Calculated properties

1. C2NbTi5 in Pm: rMS-RPBEl (remark: doubtful: it includes the strain energy of another functional's geometry) formation energy -0.4 eV/atom
2. Ge6MnNi4 in I-42m: vdW-DF-cx (remark: doubtful: it includes the strain energy of another functional's geometry) formation energy -0.1 eV/atom
3. CuZr3 in Pm-3m: LAK (remark: doubtful: it includes the strain energy of another functional's geometry) formation energy 0.2 eV/atom
4. Cs3I4K in Cmmm: r²SCAN formation energy -1.9 eV/atom
5. Ag8Pb in I4/mmm: r²SCAN formation energy 0.0 eV/atom
6. AlMg2NaSe4 in I-42m: WC (remark: doubtful: it includes the strain energy of another functional's geometry) formation energy -1.1 eV/atom
7. ScPt2Zn2 in P4/mmm: r²SCAN formation energy -0.8 eV/atom
8. CaLaMg in I4mm: HSE06 (remark: doubtful: it includes the strain energy of another functional's geometry) formation energy 0.0 eV/atom